Simulation summary

compound; space group; functional; electronic density of states near the Fermi level (within about 0.2 eV) [states/eV per atom]
tetragonal TiMoRu3Ni3; P4mm; HSE06; 0.527